DFT results

low-density a-InGaZnO<sub>4</sub> (ρ = 5.24 g/cm³), Zn atom (bonded to 4 O; 3.28 Å from the defect) at interstitial H (charge -1; as a hydroxyl; nearest metals Zn at 2.7 Å, In at 2.7 Å, Ga at 3.0 Å, Ga at 3.1 Å and In at 3.2 Å) by r²SCAN (remark: not checked against measurements; a learned potential made the glass; metals trap two of the electrons, and in HSE06 such forms are almost never as stable as charge +1; includes a lasting rearrangement of the glass; without the cell's charged background, about 0.2 eV higher per unit of positive charge; with the core hole its sign may differ) -> Zn 1s binding energy shift without final-state effects, relative to the Zn average in the defect-free film 0.12 eV, change in the atom's initial-state Zn 1s binding energy on introducing the defect 0.16 eV